Hole-type charge carriers in Al$_{2}$InSb$_{3}$ (space group Cc) was studied in HSE06 + spin-orbit coupling, where its Seebeck coefficient S at room temperature and doping concentration 1e+18 cm⁻³ equals 441 uV/K, its Seebeck coefficient S at room temperature and doping concentration 1e+19 cm⁻³ equals 246 uV/K, its Seebeck coefficient S at room temperature and doping concentration 1e+20 cm⁻³ equals 75 uV/K and its Seebeck coefficient S at room temperature and doping concentration 1e+21 cm⁻³ equals 28 uV/K.
Within r2SCAN + spin-orbit coupling, hole-type charge carriers in ZnMgTe$_{2}$ (space group Pmn2$_{1}$) is found to have a Seebeck coefficient S at room temperature and doping concentration 1e+18 cm⁻³ of 487 uV/K, a Seebeck coefficient S at room temperature and doping concentration 1e+19 cm⁻³ of 296 uV/K, a Seebeck coefficient S at room temperature and doping concentration 1e+20 cm⁻³ of 134 uV/K and a Seebeck coefficient S at room temperature and doping concentration 1e+21 cm⁻³ of 35 uV/K.
Within HSE06 + spin-orbit coupling, electrons in Sr2WO5 (space group C2/c) is found to have a Seebeck coefficient S at room temperature and doping concentration 1e+18 cm⁻³ of -502 uV/K, a Seebeck coefficient S at room temperature and doping concentration 1e+19 cm⁻³ of -307 uV/K, a Seebeck coefficient S at room temperature and doping concentration 1e+20 cm⁻³ of -135 uV/K and a Seebeck coefficient S at room temperature and doping concentration 1e+21 cm⁻³ of -70 uV/K.
Within HSE06 + spin-orbit coupling, holes in Ba2CdUO6 (space group Fm-3m) is found to have a Seebeck coefficient S at room temperature and doping concentration 1e+18 cm⁻³ of 636 uV/K, a Seebeck coefficient S at room temperature and doping concentration 1e+19 cm⁻³ of 439 uV/K, a Seebeck coefficient S at room temperature and doping concentration 1e+20 cm⁻³ of 247 uV/K and a Seebeck coefficient S at room temperature and doping concentration 1e+21 cm⁻³ of 97 uV/K.
Within r2SCAN + spin-orbit coupling, hole-type charge carriers in PbSbF$_{7}$ (space group P$\bar{1}$) (remark: The holes are so heavy that they may hop rather than move in bands, which the calculation assumes) is found to have a Seebeck coefficient S at room temperature and doping concentration 1e+18 cm⁻³ of 675 uV/K, a Seebeck coefficient S at room temperature and doping concentration 1e+19 cm⁻³ of 477 uV/K, a Seebeck coefficient S at room temperature and doping concentration 1e+20 cm⁻³ of 282 uV/K and a Seebeck coefficient S at room temperature and doping concentration 1e+21 cm⁻³ of 106 uV/K.
Hole-type charge carriers in Ga$_{2}$Ag$_{2}$Te$_{3}$S (space group C2) was studied in r2SCAN + spin-orbit coupling (remark: The undoped crystal's own electrons and holes change the coefficient by 10 μV/K or more up to 10¹⁸ per cm³ at 900 K, and the second set's often at heavier doping and lower temperature too. Those values hang on the gap, and on giving electrons and holes the same relaxation time. r2SCAN usually makes a gap too narrow. HSE06 gives these bands a gap of 1.32 eV), where its Seebeck coefficient S at room temperature and doping concentration 1e+18 cm⁻³ equals 394 uV/K, its Seebeck coefficient S at room temperature and doping concentration 1e+19 cm⁻³ equals 215 uV/K, its Seebeck coefficient S at room temperature and doping concentration 1e+20 cm⁻³ equals 104 uV/K and its Seebeck coefficient S at room temperature and doping concentration 1e+21 cm⁻³ equals 51 uV/K.
Within HSE06 + spin-orbit coupling, hole-type charge carriers in ScK$_{3}$Si$_{2}$O$_{7}$ (space group P6$_{3}$/mmc) is found to have a Seebeck coefficient S at room temperature and doping concentration 1e+18 cm⁻³ of 617 uV/K, a Seebeck coefficient S at room temperature and doping concentration 1e+19 cm⁻³ of 419 uV/K, a Seebeck coefficient S at room temperature and doping concentration 1e+20 cm⁻³ of 222 uV/K and a Seebeck coefficient S at room temperature and doping concentration 1e+21 cm⁻³ of 54 uV/K.
Within HSE06 + spin-orbit coupling, electrons in Bi3AsSe3 (space group P21/m) is found to have a Seebeck coefficient S at room temperature and doping concentration 1e+18 cm⁻³ of -145 uV/K, a Seebeck coefficient S at room temperature and doping concentration 1e+19 cm⁻³ of -163 uV/K, a Seebeck coefficient S at room temperature and doping concentration 1e+20 cm⁻³ of -66 uV/K and a Seebeck coefficient S at room temperature and doping concentration 1e+21 cm⁻³ of -33 uV/K.
Hole-type charge carriers in AlZnAg$_{2}$F$_{7}$ (space group Imma) was studied in HSE06 + spin-orbit coupling (remark: The holes are so heavy that they may hop rather than move in bands, which the calculation assumes), where its Seebeck coefficient S at room temperature and doping concentration 1e+18 cm⁻³ equals 803 uV/K, its Seebeck coefficient S at room temperature and doping concentration 1e+19 cm⁻³ equals 604 uV/K, its Seebeck coefficient S at room temperature and doping concentration 1e+20 cm⁻³ equals 406 uV/K and its Seebeck coefficient S at room temperature and doping concentration 1e+21 cm⁻³ equals 208 uV/K.
Electron carriers in MgAgYTe$_{3}$ (space group P2$_{1}$/m) was studied in r2SCAN + spin-orbit coupling (remark: The undoped crystal's own electrons and holes change the coefficient by 10 μV/K or more up to 10¹⁹ per cm³ at 900 K, and the second set's often at heavier doping and lower temperature too. Those values hang on the gap, and on giving electrons and holes the same relaxation time. r2SCAN usually makes a gap too narrow. HSE06 gives these bands a gap of 0.89 eV), where its Seebeck coefficient S at room temperature and doping concentration 1e+18 cm⁻³ equals -413 uV/K, its Seebeck coefficient S at room temperature and doping concentration 1e+19 cm⁻³ equals -220 uV/K and its Seebeck coefficient S at room temperature and doping concentration 1e+20 cm⁻³ equals -67 uV/K.
Holes in Ca2ZrTiSi2O10 (space group P-1) was studied in r2SCAN + spin-orbit coupling, where its Seebeck coefficient S at room temperature and doping concentration 1e+18 cm⁻³ equals 696 uV/K, its Seebeck coefficient S at room temperature and doping concentration 1e+19 cm⁻³ equals 498 uV/K, its Seebeck coefficient S at room temperature and doping concentration 1e+20 cm⁻³ equals 303 uV/K and its Seebeck coefficient S at room temperature and doping concentration 1e+21 cm⁻³ equals 138 uV/K.
Electron carriers in ZnS (space group P6$_{3}$mc) was studied in r2SCAN + spin-orbit coupling, where its Seebeck coefficient S at room temperature and doping concentration 1e+18 cm⁻³ equals -299 uV/K, its Seebeck coefficient S at room temperature and doping concentration 1e+19 cm⁻³ equals -122 uV/K and its Seebeck coefficient S at room temperature and doping concentration 1e+20 cm⁻³ equals -28 uV/K.
Within HSE06 + spin-orbit coupling, electron carriers in AgLa$_{2}$P$_{2}$O (space group C2/m) is found to have a Seebeck coefficient S at room temperature and doping concentration 1e+18 cm⁻³ of -459 uV/K, a Seebeck coefficient S at room temperature and doping concentration 1e+19 cm⁻³ of -265 uV/K, a Seebeck coefficient S at room temperature and doping concentration 1e+20 cm⁻³ of -102 uV/K and a Seebeck coefficient S at room temperature and doping concentration 1e+21 cm⁻³ of -21 uV/K.
Within HSE06 + spin-orbit coupling, hole-type charge carriers in CdMgTe$_{2}$ (space group R3m) is found to have a Seebeck coefficient S at room temperature and doping concentration 1e+18 cm⁻³ of 440 uV/K, a Seebeck coefficient S at room temperature and doping concentration 1e+19 cm⁻³ of 255 uV/K, a Seebeck coefficient S at room temperature and doping concentration 1e+20 cm⁻³ of 123 uV/K and a Seebeck coefficient S at room temperature and doping concentration 1e+21 cm⁻³ of 32 uV/K.
Holes in Bi(HSeO3)(SeO3) (space group Cmc21) was studied in HSE06 + spin-orbit coupling, where its Seebeck coefficient S at room temperature and doping concentration 1e+18 cm⁻³ equals 651 uV/K, its Seebeck coefficient S at room temperature and doping concentration 1e+19 cm⁻³ equals 454 uV/K, its Seebeck coefficient S at room temperature and doping concentration 1e+20 cm⁻³ equals 260 uV/K and its Seebeck coefficient S at room temperature and doping concentration 1e+21 cm⁻³ equals 101 uV/K.
Electron carriers in Ga$_{2}$SrP$_{2}$ (space group R$\bar{3}$m) was studied in HSE06 + spin-orbit coupling, where its Seebeck coefficient S at room temperature and doping concentration 1e+18 cm⁻³ equals -520 uV/K, its Seebeck coefficient S at room temperature and doping concentration 1e+19 cm⁻³ equals -324 uV/K, its Seebeck coefficient S at room temperature and doping concentration 1e+20 cm⁻³ equals -144 uV/K and its Seebeck coefficient S at room temperature and doping concentration 1e+21 cm⁻³ equals -38 uV/K.